- La$_{6}$Sb$_{2}$Se$_{3}$S (C2/m): r2SCAN+rVV10 electron occupation of the 5d subshell per lanthanum atom 2.1, electron occupation of the 4f subshell per lanthanum atom 0.2, La 4f-band center vs. E$_{F}$ (occupied states) -2.19 eV, electron occupation of the 5s subshell per antimony atom 1.4, Sb 5s-band center vs. E$_{F}$ (occupied states) -9.29 eV, electron occupation of the 5p subshell per antimony atom 3.6